First-principles data

We ran r2SCAN on C4NbSi2W (P3m1) and found that its density of states within about 0.2 eV of the Fermi level is 0.325 states/eV per atom.
When a (001)-oriented FeMn2 surface (C2/c) (9.8 Å thick) is calculated with PBEsol, the density of states within about 0.2 eV of the Fermi level is 1.316 states/eV per atom.
We ran OFR2 on Au3Sn2 (Fdd2) and found that its density of states within about 0.2 eV of the Fermi level is 0.296 states/eV per atom.
We ran PBEsol+SOC on the (010) surface of Fe2HfSi2 (Pbcm) (3.5 Å film) and found that its density of states within about 0.2 eV of the Fermi level is 0.708 states/eV per atom, its largest spin moment on one atom is 1.412 μB and its largest orbital moment on one atom, in size is 0.055 μB.
When a (10-10)-oriented InNi2Y surface (P6_3/mmc) (11.3 Å thick) is calculated with rMS-RPBEl, the density of states within about 0.2 eV of the Fermi level is 0.692 states/eV per atom.
We ran TM on a sheet of ScGeTe3 (P21/m) (2 layers) and found that its density of states within about 0.2 eV of the Fermi level is 0.389 states/eV per atom.
We ran vdW-DF-cx on a (010)-oriented ordered TiNiGe0.5Si0.5 surface (Pmc2_1) (14.0 Å thick) and found that its density of states within about 0.2 eV of the Fermi level is 0.662 states/eV per atom.
When a (100)-oriented GaGeIr2La surface (P4/nmm) (6.3 Å thick) is calculated with HSE06, the density of states within about 0.2 eV of the Fermi level is 0.426 states/eV per atom.
When a (010) film of Pd6AuZn2 (about 11 Å thick ({001} on the underlying tetragonal axes), with Pt for the outermost Pd) is calculated with HISS, the density of states within about 0.2 eV of the Fermi level is 0.362 states/eV per atom.
When a (11-20)-oriented P2ScZr surface (R-3m) (5.5 Å thick) is calculated with PBEsol, the density of states within about 0.2 eV of the Fermi level is 0.416 states/eV per atom.
When a (110)-oriented AuCaZn3 surface (Cmcm) (15.3 Å thick) is calculated with r2SCAN, the density of states within about 0.2 eV of the Fermi level is 0.436 states/eV per atom.
We ran HSE06 on Hf3IrAl3Si2 (P-62m) and found that its density of states within about 0.2 eV of the Fermi level is 0.417 states/eV per atom.